Computed values

At the DFT-PBEsol level, the (111) surface of Hf3Si (Pm-3m, cubic) (film thickness 9.7 Å) shows an E_surf of 1.76 J/m². According to r2SCAN+D4, the point defect Cd_{Hg} in Mg2HgS3 (Fdd2, orthorhombic) (25% Cd-doped) has a theoretical maximum gap around the Fermi energy of 2.355 eV and a theoretical gap between the highest occupied and lowest unoccupied levels of 2.355 eV. At the rVV10 level, the point defect Sn_{V} in NiV2Se6 (C2/m, monoclinic) (substitution level 1/6) shows a substitutional energy of 2.51 eV. At the DFT-r2SCAN level, the (100) surface of Ta3Ge2 (P4/mbm, tetragonal) (film thickness 3.4 Å) shows a work function Φ of 4.42 eV. At the optB88-vdW level, the (10-10) surface of Ca3AuIn3Ge2 (P-62m, hexagonal) (film thickness 12.7 Å) shows a work function Φ of 3.36 eV. At the DFT-HSE06 level, the (010) surface of RbCl2F (Cm, monoclinic) (film thickness 9.2 Å) shows an E_vac − E_CBM of 2.88 eV. According to DFT (LDA), Fe6GaSi (P4/mmm, tetragonal) has a theoretical E_gap of 0.00 eV. At the optPBE-vdW level, the (10-10) surface of UOs2 (P63/mmc, hexagonal) (film thickness 9.3 Å) shows a work function Φ of 4.11 eV. According to r2SCAN+rVV10, NiPtBi2 (P-3m1, trigonal) has a V/N of 20.8 Å^3/atom. At the HSE06+D3(BJ) level, an ultrathin sheet of VPt4S3Se7 (Cm, monoclinic) (2 ML) shows a theoretical E_gap of 0.30 eV. At the r2SCAN+D3(BJ)-ATM level, MgZr3N (Cmcm) shows a density of states N(E) averaged over approximately E_F ± 0.4 eV of 0.600 states/eV per atom. At the optB88-vdW level, the (001) surface of TiPd2 (I4/mmm, tetragonal) (film thickness 4.3 Å) shows a density of states N(E) averaged over approximately E_F ± 0.2 eV of 0.952 states/eV per atom. At the DFT (LDA) level, the (010) surface of CaLa2Zn (Immm, orthorhombic) (film thickness 10.8 Å) shows a work function Φ of 3.04 eV. According to PET-OMat-S (machine-learned potential), Pt3Cu7 (C2/m, monoclinic) has a lowest zone-centre optic mode frequency (negative when imaginary) of 64.58 cm-1. At the BLYP level, the (100) surface of PdCu3 (I4/mmm, tetragonal) (film thickness 9.2 Å) shows a density of states N(E) averaged over approximately E_F ± 0.2 eV of 0.275 states/eV per atom. At the MS-B86bl level, Sc2CoAl4Ge2 (I4/mmm, tetragonal) (remark: doubtful: it includes the strain energy of another functional's geometry) shows a ΔH_f of -0.60 eV per atom. At the r2SCAN+rVV10 level, the (110) surface of MnRuIrGe (F-43m, cubic) (film thickness 4.2 Å) (remark: doubtful) shows a density of states N(E) averaged over approximately E_F ± 0.2 eV of 0.853 states/eV per atom, a near-E_F spin polarization of 46.23 % and a largest local spin magnetic moment μ_spin of 4.079 μ_B. According to DFT-PBEsol, the (110) surface of Ca2LaCu4Ga2 (C2/m, monoclinic) (film thickness 7.8 Å) has an E_surf of 1.15 J/m². At the DD-r2SCANH level, antimony sulphoiodide (C2/m, monoclinic) shows a theoretical maximum gap around the Fermi energy of 2.189 eV and a theoretical gap between the highest occupied and lowest unoccupied levels of 2.189 eV. In the lab, SbSI (phase not stated) shows a band gap of 2.0 eV (approximate value). According to DFT-HSE06, the (10-10) surface of AuBi2Sb (R-3m, rhombohedral) (film thickness 11.2 Å) (remark: doubtful: it includes the strain energy of another functional's geometry) has an E_surf of 0.41 J/m². According to DFT-r2SCAN, Zr8Ni2AlGa (P422, tetragonal) has a theoretical density of 6.683 g/cm3, a mean nearest-neighbour distance of 2.725 angstrom, an a of 6.656 angstrom, a cell length c of 5.294 angstrom, an average distance between Al and its 10 nearest neighbours of 2.851 angstrom and an average distance between Ga and its 10 nearest neighbours of 2.849 angstrom. According to DFT-r2SCAN, the (110) surface of Sc2NiAg (P4/mmm) (9.0 Å film) has a work function Φ of 3.40 eV. At the SOGGA level, the neutral point defect P_{Ni} in NiSiP2 (P-4m2, tetragonal) (calculated in a cell of 32 atoms) shows a density of states N(E) averaged over approximately E_F ± 0.4 eV of 0.344 states/eV per atom. At the r2SCAN+rVV10 level, the (100) surface of LaRh2SbAs (P4/nmm, tetragonal) (film thickness 8.8 Å) shows a density of states N(E) averaged over approximately E_F ± 0.2 eV of 0.534 states/eV per atom. At the PET-OMat-S (machine-learned potential) level, the (11-20) surface of PbSnTe2 (R-3m, rhombohedral) (film thickness 9.0 Å) shows an E_surf of 0.18 J/m². According to rev-vdW-DF2, the point defect Au_{Pd} in HfPdCuIn (F-43m, cubic) (substitution level 1/8) (remark: doubtful: it includes the strain energy of another functional's geometry) has a substitutional energy of 0.41 eV. At the MACE-MPA-0+D3(BJ) (machine-learned potential) level, CaAlAsO (P63mc, hexagonal) shows a V/N of 18.1 Å^3/atom. According to DFT-r2SCAN, the neutral point defect Hf_{Zn} in Hf4ZnInC2 (P-6m2, hexagonal) (pure-element reservoirs, 32-atom supercell) has a formation energy E_f of 0.41 eV. According to OFR2, the point defect Au_{Pt} (site 4 of 5) in RuPt12Pd3 (P4/mmm, tetragonal) (substitution level 1/24) (remark: doubtful: it includes the strain energy of another functional's geometry) has a substitutional energy of 0.48 eV. According to SevenNet-l3i5 (machine-learned potential), Co2InSn2Pb (Cmmm, orthorhombic) has a V/N of 19.5 Å^3/atom. At the DFT-r2SCAN level, NiAu2Zn2 (C2/m, monoclinic) shows a density of states N(E) averaged over approximately E_F ± 0.2 eV of 0.410 states/eV per atom. According to DFT-r2SCAN, the (11-20) surface of MgB (R-3m) (4.7 Å film) has a mean nearest-neighbour distance of 2.037 angstrom, a film thickness measured between the outermost atomic centers of 3.564 angstrom and a smallest interatomic separation of 1.621 angstrom.